formula; symmetry; system; functional; remark; result
Cu₃Ga; Pmmn, No. 59; (100) surface; DFT-r2SCAN; -; work function φ 4.88 eV
MgCd₄O₅; P3m1, No. 156; -; r²SCAN+rVV10; -; net spin moment 0.00 Bohr magnetons per atom
Hf3Al4C6; R-3m; -; DFT-PBEsol; -; "modulus of elasticity in shear 142 GPa; E 345 GPa"
VNi₄Zn₃; I4/mmm, No. 139; -; DFT-r2SCAN; -; "volumetric mass density 8.46 g cm⁻³; decomposition energy ΔE_d (compound minus competing phases) 81 meV per atom; E_coh 3.62 eV per atom; DOS at E_F 0.61 per eV per atom"
Er₂GeS; R3̄m, No. 166; -; DFT-r2SCAN; -; "modulus of elasticity in shear 50 GPa; E 125 GPa"
HfPtSi; Pnma; (013) surface; DFT-r2SCAN; -; work function φ 4.36 eV
La₃Pd₂Cu₃; P6̄2m, No. 189; -; r²SCAN+rVV10; -; "modulus of elasticity in shear 22 GPa; E 59 GPa"
FeCo₆In₃; P2₁/m, No. 11; (102̄) surface; DFT-r2SCAN; -; surface energy 1.35 J m⁻²
AgCuHgGeTe₄; I4̄, No. 82; (213) surface; r²SCAN+rVV10; -; surface energy 0.46 J m⁻²
Sr₃MgGe₂O₈; C2/c, No. 15; -; DFT-r2SCAN; -; theoretical bandgap 4.62 eV
Ca₂TiRuO₆; P2₁/c, No. 14; (001) surface, slab: large; DFT-r2SCAN; -; "ΔE_ads(H₂O) at the r²SCAN level -1.08 eV; ΔE_ads(NH₃) at the r²SCAN level -1.61 eV; adsorption energy of H₂O relative to that of NH₃ at the r²SCAN level 0.529 eV"
Ba₄TbO(BO₃)₃; Cm, No. 8; -; DFT-r2SCAN; -; "volumetric mass density 5.12 g cm⁻³; decomposition energy ΔE_d (compound minus competing phases) 51 meV per atom"
NaAg₂; Fd3̄m, No. 227; -; DFT-r2SCAN; -; "volumetric mass density 6.39 g cm⁻³; decomposition energy ΔE_d (compound minus competing phases) -43 meV per atom; E_coh 2.35 eV per atom; DOS at E_F 0.27 per eV per atom"
ScHf; Pmma; -; DFT-r2SCAN; -; mean atomic volume 23.2 Å3/atom
MnIn₈V₇O₃₂; Fmm2, No. 42; -; DFT-r2SCAN; -; bulk elastic modulus 87 GPa
KZnAs; P4/nmm; -; r²SCAN+rVV10; -; "volumetric mass density 4.20 g cm⁻³; decomposition energy ΔE_d (compound minus competing phases) 29 meV per atom; E_coh 2.45 eV per atom"
garnet Li₃Nd₃Te₂O₁₂; -; -; DFT-PBEsol; -; enthalpy of formation -2.36 eV per atom
KNa3Al4Te6; C2/m; (001) surface; r²SCAN+rVV10; -; surface energy 0.44 J m⁻²
Mo₃Si₄; I4/mmm, No. 139; Neᵢ center; DFT-r2SCAN; with the framework broken; binding energy of an extra neon atom to the host lattice -8.47 eV
CrPt₁₁Ge₂₄; P2/m, No. 10; -; DFT-r2SCAN; -; "volumetric mass density 10.31 g cm⁻³; decomposition energy ΔE_d (compound minus competing phases) 35 meV per atom; E_coh 4.70 eV per atom; DOS at E_F 0.37 per eV per atom"
Co8Ni3; C2/m; (401) surface; DFT-r2SCAN; -; work function φ 4.50 eV
ErAgW₂O₈; C2/m, No. 12; Va_O⁰ center, O-rich; DFT-r2SCAN; -; ΔE_f 4.58 eV
wolframite-type manganese tungstate; -; (010) surface; the study of adsorption in HSE06 (starting from r²SCAN's structures); -; "adsorption energy E_ads of CO calculated with the HSE06 hybrid functional -0.24 eV; adsorption energy E_ads of H₂O calculated with the HSE06 hybrid functional -0.66 eV; E_ads(CO) − E_ads(H₂O) (HSE06) 0.42 eV"
Ca₃Pd₂Sn₂; Pbcm, No. 57; -; DFT-r2SCAN; -; enthalpy of formation -0.85 eV per atom